{"formula": "melt-quenched amorphous InGaZnO4 (quench rate 270 K/ps)", "case": "O atom (bonded to 3 In and 1 Ga; 3.84 Å from the defect) at interstitial H (charge +1; as a hydroxyl; nearest metals Ga at 2.4 Å, Zn at 2.5 Å, Ga at 3.2 Å, Ga at 3.3 Å and In at 3.4 Å)", "xc": "r2SCAN", "remark": "not checked against measurements; a learned potential made the glass; without the cell's charged background, about 0.2 eV higher per unit of positive charge; with the core hole its sign may differ", "initial-state O 1s core-level binding energy shift relative to the O average in the defect-free film [eV]": 0.61, "initial-state oxygen 1s core-electron binding energy minus that of the same atom without the defect [eV]": 0.31}